Simulation summary

* (001)Si/SiO₂ structure (model no. 4), O atom (bonded to 1 H at 0.96 Å and 1 Si at 1.61 Å with an angle of 120°; 3.3 Å into the amorphous SiO2 from the interface) in a stack: PBEsol ΔSCF on HSE06 geometries (remark: atoms' shifts narrowly missed their lab check; one small model of the interface) oxygen 1s binding energy minus its average over the interior of the amorphous SiO₂ layer 0.03 eV, initial-state (IS) term of the O 1s core-level shift (CLS) with the mean line inside the amorphous SiO₂ taken as zero -0.15 eV, core-hole screening contribution to the O 1s shift with respect to the average line in the interior of the amorphous SiO₂ 0.18 eV
* monoclinic HfO₂, oxygen–tin complex (Oᵢ–Sn_Hf), charge 0, on the O site with 3 Hf at 2.04 to 2.14 Å, atom: O with 1 O at 1.49 Å and 3 Hf at 2.17 to 2.88 Å, part of the defect: PBEsol ΔSCF on r2SCAN geometries (remark: such values missed their lab check) O 1s core-level binding energy shift relative to the average over O sites in the perfect crystal 1.78 eV
* low-density amorphous InGaZnO₄ (5.24 g/cm³), O atom (neighbours Ga at 1.89 Å (which has 4 O), Ga at 1.96 Å (4 O), Ga at 2.01 Å (4 O); 1.77 Å from the defect) at an O vacancy (charge +2; the missing O was bonded to 2 Ga and 1 Zn; nearest metals Ga at 1.8 Å, Ga at 2.0 Å, Zn at 2.3 Å, Zn at 3.0 Å and Zn at 3.7 Å): r2SCAN ΔSCF (remark: not checked against measurements; a learned potential made the glass; includes a lasting rearrangement of the glass; without the cell's charged background, about 0.2 eV higher per unit of positive charge) XPS chemical shift ΔE_b of the O 1s level relative to its mean in the defect-free film 0.69 eV
* Al₂O₃/SiO₂ (IL)/Si(001), O atom (bonded to 3 Al at 1.79 to 1.95 Å; 4.5 Å into the amorphous Al2O3 from the SiO2/Al2O3 interface nearest the channel's lower face) in a stack: PBEsol ΔSCF on HSE06 geometries (remark: atoms' shifts narrowly missed their lab check; one small model of the interface; a final state kept from drawing electrons into an empty level; includes this model's interface dipole) ΔBE(O 1s) vs. the interior mean of the a-SiO₂ on the channel's top surface -0.40 eV, initial-state component of the O 1s binding-energy shift, referenced to the average peak position inside the a-SiO₂ on the channel's top surface 0.06 eV, core-hole relaxation part of the O 1s chemical shift with respect to the interior average of the amorphous SiO₂ on the channel's upper surface -0.46 eV
* HfO₂/SiO₂ (Al-doped) on Si(001), O atom (bonded to 2 Si at 1.63 to 1.65 Å with an angle of 147°; 1.6 Å from the defect's centre; 0.1 Å into the Si from the Si/SiO2 interface at the channel's upper face) at a Si dangling bond (backed by two Si and one O) (charge 0; spin moment 1 μB; 0.6 Å into the Si from the Si/SiO2 interface at the channel's upper face) in a stack: PBEsol ΔSCF on HSE06 geometries (remark: atoms' shifts narrowly missed their lab check; one small model of the interface; the mean of any spin-split line; includes this model's interface dipole) O 1s BE shift vs. the mean BE inside defect-free a-SiO₂ on the channel's top surface -1.15 eV
* HfZrO₄ [Pc], vacancy–aluminum complex (Va_O–Al_Zr), polar orthorhombic phase, Hf and Zr in alternate (001) planes, charge -1, on the O site with 2 Hf at 2.12 to 2.24 Å and 2 Zr at 2.15 to 2.26 Å, atom: O with 1 Al at 1.94 Å, 2 Hf at 2.05 to 2.24 Å and 1 Zr at 2.59 Å, 1.9 Å from the defect: HSE06 ΔSCF on r2SCAN geometries (remark: such values missed their lab check) O 1s BE shift referenced to the same crystallographic site in the pristine host -0.58 eV, O 1s core-level binding energy shift relative to the average over O sites in the perfect crystal -0.35 eV
* amorphous oxide of In and Ga in the atomic ratio 1:2, O atom (of those within 4 Å) whose 1s level changes most at an O vacancy holding one H (charge +1): HSE06 ΔSCF on r2SCAN geometries (remark: not checked against measurements; a learned potential made the glass; without the cell's charged background, about 0.2 eV higher per unit of positive charge; some sites include a lasting rearrangement of the glass) mean O 1s core-level binding-energy shift over 6 sites (relative to the O mean in the defect-free film) 0.35 eV, O 1s core-level binding energy shift relative to the O average in the defect-free film (minimum over 6 sites) -0.08 eV, highest O 1s core-level shift among 6 sites, relative to the mean O 1s binding energy of the defect-free film 0.85 eV
* beta-Ga₂O₃, phosphorus-for-oxygen substitution, charge +1, on the O site with 3 Ga at 1.84 to 1.94 Å, atom: O with 1 P at 1.74 Å and 2 Ga at 2.00 Å, 1.7 Å from the defect: r2SCAN ΔSCF (remark: such values missed their lab check) O 1s BE shift referenced to the same crystallographic site in the pristine host 2.24 eV, O 1s core-level binding energy shift relative to the average over O sites in the perfect crystal 2.36 eV, O 1s BE shift due to initial-state effects, relative to the same lattice site in the pristine bulk 2.59 eV, final-state term of the O 1s CLS (referenced to the equivalent site in the defect-free bulk) -0.35 eV
* (001)-oriented monoclinic HfO₂ between (001)-oriented Ti₃AlC electrodes, added O atom (bonded to 6 Ti at 2.02 to 2.11 Å; 2.1 Å into the electrode from the electrode's outer plane) at O on C's site (2.1 Å into the electrode from the electrode's outer plane) in a stack: r2SCAN ΔSCF (remark: atoms' shifts narrowly missed their lab check; one small model of the interface; the stack's own moments are left out; the shift's zero is unsure by a few tenths of an eV; includes this model's interface dipole) O 1s core-level shift relative to the mean binding energy 3 to 5.5 Å from the metal in defect-free monoclinic HfO₂(001) 0.68 eV
* Hf₀.₅Zr₀.₅O₂ (orthorhombic) between TiN(111) contacts, O atom (bonded to 3 Ti at 2.18 to 2.25 Å and 2 Zr at 2.26 to 2.27 Å; 1.3 Å outside the electrode's outer plane that the polarization points towards) in a stack: LAK ΔSCF on r2SCAN geometries (remark: atoms' shifts narrowly missed their lab check; one small model of the interface; the stack's own moments are left out; the shift's zero is unsure by a few tenths of an eV) O 1s binding energy shift with respect to the average peak position in orthorhombic Hf₀.₅Zr₀.₅O₂ at 3–5.5 Å from the metal -0.12 eV
* Al₂O₃ on InGaZn₄O₇ (both amorphous), O atom (bonded to 2 Al at 1.79 to 1.89 Å and 1 Zn at 1.90 Å; 2.9 Å from the defect's centre; 0.1 Å into the amorphous InGaZn4O7 from the interface) at C on O's site with added H (charge +3; 1.8 Å into the amorphous InGaZn4O7 from the interface) in a stack: HSE06 ΔSCF (remark: atoms' shifts narrowly missed their lab check; one small model of the interface; includes a wider rearrangement of the stack; a lower structure may be missing) O 1s core-electron binding energy shift (ΔCEBE), zeroed at the interior average of the amorphous InGaZn₄O₇ film without the defect 0.56 eV
* amorphous Al2O3 on amorphous SiO2, O atom (bonded to 1 Si at 1.61 Å and 1 Al at 1.72 Å with an angle of 122°; 4.0 Å from the defect's centre; 0.8 Å into the amorphous SiO2 from the interface) at interstitial H (charge -1; 0.3 Å into the amorphous SiO2 from the interface) in a stack: HSE06 ΔSCF (remark: atoms' shifts narrowly missed their lab check; one small model of the interface; includes a wider rearrangement of the stack; atoms move off their sites; not converged with the cell's size) O 1s CLS vs. the same atom with the defect absent -1.35 eV
* OH-terminated α-cristobalite SiO₂(101) bearing 4.9 single Si–OH groups per square nanometer, O atom (in C2H8AlHfO3; bonded to H, Al and Hf) of the adsorbed product of the step Hf-O-H* + AlMe3 → Hf-O-AlMe2* + CH4 (earlier: HfCl4 binds at O-H and loses Cl as HCl, then H2O replaces the grafted group's Cl with OH, releasing HCl (three times)), areal coverage of 0.61 per square nanometer: PBEsol ΔSCF on r2SCAN+rVV10 geometries (remark: not checked against measurements; the product may have lower forms) O 1s XPS peak shift in binding energy, referenced to O with 2 bonded H neighbours in H₂O vapour -1.11 eV
* SiO₂ on Si₀.₇₅Ge₀.₂₅(110) biaxially strained to the Si lattice constant, O atom (bonded to 2 Si at 1.62 to 1.69 Å with an angle of 126°; 3.2 Å from the defect's centre; 0.9 Å into the amorphous SiO2 from the interface) at a Si dangling bond (backed by two Si and one Ge) (charge -1; 0.6 Å into the Si0.75Ge0.25 from the interface) in a stack: r2SCAN ΔSCF on HSE06 geometries (remark: atoms' shifts narrowly missed their lab check; one small model of the interface) O 1s CLS vs. the same atom with the defect absent -0.57 eV
* HfO₂ on SiO₂ (both amorphous), O atom (bonded to 1 H at 0.97 Å and 3 Hf at 2.15 to 2.33 Å; bonded to the added H; 4.4 Å into the amorphous HfO2 from the interface) at interstitial H (charge +1; 4.6 Å into the amorphous HfO2 from the interface) in a stack: HSE06 ΔSCF (remark: atoms' shifts narrowly missed their lab check; one small model of the interface) O 1s core-electron binding energy shift (ΔCEBE), zeroed at the interior average of the amorphous HfO₂ film without the defect 2.06 eV
* Ru(0001), with a quarter layer of O in hcp hollows (2×2), O atom (bonded to 3 Ru of the surface; one of 2 alike) of reacted RuO4 (split into O2Ru (on Ru) and 2 × O (on Ru)), coverage 0.99 per nm²: r2SCAN ΔSCF on r2SCAN+rVV10 geometries (remark: not checked against measurements; other products may be lower) ΔBE(O 1s) vs. O bonded to Ru in RuO₄(g) (adsorbate-free surface work function Φ added) -4.15 eV, initial-state contribution to the O 1s core-level shift relative to O bonded to Ru in gas-phase RuO₄, with the work function of the adsorbate-free surface added -0.67 eV, screening term in ΔE_B(O 1s) relative to Ru-bound O in RuO₄(g), with the adsorbate-free work function φ added to the Fermi-referenced E_B -3.48 eV
* a-In–Ga–Zn–O with cation ratio In:Ga:Zn = 4:2:3, O atom (neighbours In at 2.01 Å (which has 4 O), In at 2.17 Å (6 O), In at 2.30 Å (6 O), Zn at 2.32 Å (5 O); 2.28 Å from the defect) at an O vacancy (charge +2; the missing O was bonded to 2 In and 1 Zn; nearest metals Zn at 2.0 Å, In at 2.4 Å, In at 2.6 Å, In at 3.1 Å and Zn at 3.1 Å): HSE06 ΔSCF on r2SCAN geometries (remark: not checked against measurements; a learned potential made the glass; without the cell's charged background, about 0.2 eV higher per unit of positive charge) XPS chemical shift ΔE_b of the O 1s level relative to its mean in the defect-free film 0.16 eV
* SiO2 on the polar faces of 4H-SiC (model 4), O atom (bonded to 1 H at 1.00 Å and 2 Si at 1.75 to 1.78 Å; bonded to the added H; 0.9 Å into the amorphous SiO2 from the interface at the Si face (0001) of 4H-SiC) at a regular C-C bond with added H (charge +1; 0.2 Å into the 4H-SiC from the interface at the Si face (0001) of 4H-SiC) in a stack: PBEsol ΔSCF on HSE06 geometries (remark: atoms' shifts narrowly missed their lab check; one small model of the interface; the passivant doesn't stay bonded at the defect) O 1s core-electron binding energy shift (ΔCEBE), zeroed at the interior average of the amorphous SiO₂ film without the defect 2.09 eV, initial-state (IS) core-level shift ΔE_IS of O 1s, with the mean binding energy inside the defect-free amorphous SiO₂ taken as zero 2.59 eV, O 1s CLS, screening part (ref. mean line inside defect-free a-SiO₂) -0.50 eV
* a-In–Ga–Zn–O with cation ratio In:Ga:Zn = 1:1:2, O atom (of a hydroxyl; neighbours Zn at 2.10 Å (which has 4 O), In at 2.18 Å (6 O), In at 2.35 Å (5 O); H at 0.996 Å; 1.0 Å from the defect) at interstitial H (charge +1; as a hydroxyl; nearest metals Zn at 2.2 Å, Zn at 2.5 Å, In at 2.6 Å, In at 2.8 Å and In at 2.8 Å): HSE06 ΔSCF on r2SCAN geometries (remark: a learned potential made the glass; without the cell's charged background, about 0.2 eV higher per unit of positive charge) XPS chemical shift ΔE_b of the O 1s level relative to its mean in the defect-free film 1.27 eV
* α-Al₂O₃ [R3̄c], interstitial aluminum, charge -1, atom: O with 4 Al at 1.82 to 2.33 Å, 3.3 Å from the defect: HSE06 ΔSCF on r2SCAN geometries (remark: such values missed their lab check) O 1s binding energy shift with respect to the pristine bulk -1.02 eV
* a-In–Ga–Zn–O with cation ratio In:Ga:Zn = 2:1:1, O atom (of a hydroxyl; neighbours In at 2.22 Å (which has 5 O), In at 2.30 Å (6 O), In at 2.45 Å (6 O); H at 0.986 Å; 0.99 Å from the defect) at interstitial H (charge +1; as a hydroxyl; nearest metals In at 2.6 Å, Ga at 2.6 Å, In at 2.6 Å, Ga at 2.6 Å and In at 2.9 Å): LAK ΔSCF on r2SCAN geometries (remark: a learned potential made the glass; includes a lasting rearrangement of the glass; without the cell's charged background, about 0.2 eV higher per unit of positive charge) XPS chemical shift ΔE_b of the O 1s level relative to its mean in the defect-free film 1.40 eV
* hydrogen-passivated Si₀.₅Ge₀.₅(100)-2×1 surface (one H on each dimer atom), O atom (in C5H13AlO; bonded to C and Al, and to Si of the surface) of reacted AlMe2(OiPr) (inserted into a surface Ge-Si bond), areal coverage of 0.82 per square nanometer: r2SCAN ΔSCF on r2SCAN+rVV10 geometries (remark: not checked against measurements; one random arrangement of the alloy; other products may be lower) O 1s core-level shift (CLS) referenced to the O with bonded neighbors C and Al in the free Me2Al(OiPr) molecule 0.89 eV, initial-state part of the O 1s shift (relative to O bonded to C and Al in gaseous AlMe2(OiPr)) 2.81 eV, final-state (screening) part of the O 1s shift (relative to O bonded to C and Al in gaseous AlMe2(OiPr)) -1.92 eV
* a-In–Ga–Zn–O with cation ratio In:Ga:Zn = 1:2:1, O atom (of a hydroxyl; neighbours Ga at 1.81 Å (which has 4 O), In at 2.09 Å (5 O); H at 1.025 Å; 1.02 Å from the defect) at an O vacancy holding two H (charge +2; as one H on metal and a hydroxyl; the missing O was bonded to 1 Ga and 3 Zn; nearest metals Zn at 1.8 Å, Zn at 1.9 Å, Zn at 2.1 Å, Ga at 2.4 Å and In at 3.4 Å): HSE06 ΔSCF on r2SCAN geometries (remark: a learned potential made the glass; without the cell's charged background, about 0.2 eV higher per unit of positive charge) XPS chemical shift ΔE_b of the O 1s level relative to its mean in the defect-free film 1.22 eV
* Ir(111), with a quarter layer of O in fcc hollows (2×2), O atom (in C3H5O; bonded to C, and to Ir of the surface) of reacted EtCOOH (split into C3H5O (on Ir and O) and OH (on Ir)), coverage 0.98 per nm²: PBEsol ΔSCF on r2SCAN+rVV10 geometries (remark: not checked against measurements; other products may be lower) core-level O 1s binding-energy shift (relative to O bonded to C in gaseous EtCOOH, after adding the adsorbate-free surface's work function) -1.14 eV